Calculated properties

(101) surface of α-cristobalite SiO₂ bearing 2.4 trimethylsiloxy and 2.4 OH groups per square nanometer, F atom (bonded to Si of the surface; accepting an H bond from O) of reacted SiF4 (split into CH3F3Si (with CH3 from the slab, with no bond to the surface) and F (on Si)), 0.61 nm⁻² coverage
functional: HSE06 ΔSCF on r2SCAN+rVV10 geometries
remark: not checked against measurements; one of several forms of this termination; other products may be lower
F 1s core-level shift with respect to Si-bound F in gaseous SiF₄: -3.00 eV

amorphous SiOCN (hydrogen content 11 at.%, cell composition Si₄₀O₄₀N₁₈C₁₀H₁₄), one NO molecule, at one cell's bottleneck, in a ring of 7 Si, 2 N and 5 O atoms, centred 1.8 Å from the nearest atom of the undisturbed glass, closest contact N to O 2.40 Å, at the transition state
functional: r2SCAN+rVV10
remark: the glass is a bond-switching model; the search can miss sites where the gas takes an electron or reacts
total Bader charge of the molecule: -0.05 e
spin population on the molecule normalised to that of the free molecule: 0.96
molecular bond distance d_mol: 1.166 angstrom
maximum atomic displacement of the glass: 1.37 angstrom
energy cost of deforming the glass: 0.80 eV

amorphous multicomponent oxide with In, Ga and Zn cations in a mole ratio of 3:1:1, O atom (bonded to 4 In; to 3 In without the defect; 2.57 Å from the defect) at interstitial H (charge -1; as H on metal; nearest metals In at 1.8 Å, Ga at 1.8 Å, In at 3.1 Å, Ga at 3.1 Å and In at 3.4 Å)
functional: r²SCAN
remark: such values missed their lab check; a learned potential made the glass; usually not the lowest form at this charge
¹⁷O quadrupolar coupling constant C_Q: 4.15 MHz
EFG asymmetry parameter η: 0.72

Y/1H-WS₂ free-standing monolayer with a four-S vacancy cluster made of two adjacent empty columns (one Y atom)
functional: r2SCAN+rVV10
remark: not checked against measurements; a trap on the path costs more to leave
barrier to cross the sheet from its landing position: 3.66 eV

gas-phase dissociation TiPhCl3 → TiCl3 + Ph
functional: B2GP-PLYP-D3(BJ)//ωB97X-D3(BJ)
remark: not checked against measurements
BDE(0 K): 2.93 eV

the gas-phase dissociative ionization e⁻ + FeCpCl(CO)2 → FeCl(CO)2 + Cp⁺ + 2 e⁻
functional: r2SCAN-D4//ωB97X-D3(BJ)
remark: not checked against measurements; a ground state's spin is unsure
thermodynamic threshold (T = 0 K): 11.26 eV

MoF₆_ads on molybdenum (110)
functional: detailed balance with unit sticking on optB88-vdW//rev-vdW-DF2
remark: the same calculation in rev-vdW-DF2 missed its lab check on binding energies; an adsorbed state has a lower form, perhaps behind a barrier
desorption rate constant at 200 °C, log10(k/s⁻¹): -14.0
desorption rate constant at 300 °C, log10(k/s⁻¹): -9.0
desorption rate constant at 400 °C, log10(k/s⁻¹): -5.4

bare monoclinic HfO2(-111), ordered monolayer of the carboxylic acid C13H26O2 (R-COOH → RCOO* + H*, R = dodecyl, H* on a surface anion), 4.58 molecules per nm², 2 per cell
functional: rev-vdW-DF2
remark: this kind of calculation missed its lab check
adlayer thickness from the outermost atom of the uncoated surface to that of the adsorbates, disregarding hydrogen: 13.3 angstrom